crystal; space group; system; functional; remark; result
TiCo8; I4/mmm; neutral Co vacancy (next to 11 Co and 1 Ti), 27-atom cell, Ti-rich; DFT (r2SCAN); doubtful; formation energy E_f 1.6 eV
LuCuIn; P31m; -; DFT (LDA); -; average DOS within approximately ±0.4 eV of the Fermi level 0.426 states/eV per atom
(1 1 0) tetragonal Hf2Zr3C2N3 surface; I4/mmm, No. 139; thickness t = 6.9 Å; DFT (PBEsol); -; work function 2.8 eV
rhombohedral Sc3C; R-3m, No. 166; -; MACE-MPA-0 (machine-learned potential); -; bulk modulus 61 GPa
(1 0 0) tetragonal ZnIn2GeN4 surface; I-42m, No. 121; thickness t = 11.9 Å; DFT (PBEsol); -; calculated Eg 0.0 eV
γ-Nb4N3; -; substitutional iridium impurity at the niobium site (5-fold site), 1/20 substitution; DFT (r2SCAN); -; average DOS within approximately ±0.4 eV of the Fermi level 0.415 states/eV per atom
(0 1 0) monoclinic ordered Cd0.5Zn0.5Se0.5Te0.5 surface; Cc, No. 9; thickness t = 8.6 Å; DFT (r2SCAN); -; calculated Eg 2.0 eV
triclinic InGa3Al2N3AsP2; P1, No. 1; -; hybrid DFT (HSE06); -; average DOS within approximately ±0.4 eV of the Fermi level 0.063 states/eV per atom
tetragonal MgRu2Sn2; P4/mbm, No. 127; neutral magnesium-on-ruthenium antisite defect, calculated in a cell of 30 atoms; DFT (PBEsol); -; average DOS within approximately ±0.4 eV of the Fermi level 0.412 states/eV per atom
geikielite (MgTiO3); R-3; Ta substituting for Mg, 1 in 14; r²SCAN+rVV10; -; energy of substitution 2.8 eV
monoclinic Co2Cu2Ni; C2/m, No. 12; -; DFT (r2SCAN); -; "Poisson's ratio νH in the Hill approximation 0.345; polycrystalline longitudinal sound velocity 5.465 km/s; S-wave velocity of the polycrystalline material 2.660 km/s; θD from elastic constants 399.8 K"
monoclinic Ti2NbMoSe8; Cm, No. 8; neutral selenium-site vacancy (site 6 of 8), calculated in a cell of 24 atoms; r²SCAN+rVV10; doubtful; "average DOS within approximately ±0.4 eV of the Fermi level 0.346 states/eV per atom; spin polarization around the Fermi energy 19.77 %; net spin magnetisation per cell 2.161 Bohr magnetons; max. atomic spin moment ms 0.700 Bohr magnetons"
orthorhombic Na2FeSe2; Ibam, No. 72; substitutional gallium impurity at the iron site, 1/6 substitution; r²SCAN+rVV10; not the ground state; "net spin magnetisation per cell 19 Bohr magnetons; max. atomic spin moment ms 3.369 Bohr magnetons"
(11-20) rhombohedral CdAlSbS surface; R3m, No. 160; thickness t = 6.4 Å; HISS; -; calculated minimum direct band gap 1.961 eV
L12 TiPt3; Pm-3m; Sc substituting for Pt, 8.33% Sc; hybrid DFT (HSE06); doubtful; average DOS within approximately ±0.4 eV of the Fermi level 0.547 states/eV per atom
SrAuP; Immm; Sb substituting for P, 1 in 8; DFT (r2SCAN); doubtful; average DOS within approximately ±0.4 eV of the Fermi level 0.095 states/eV per atom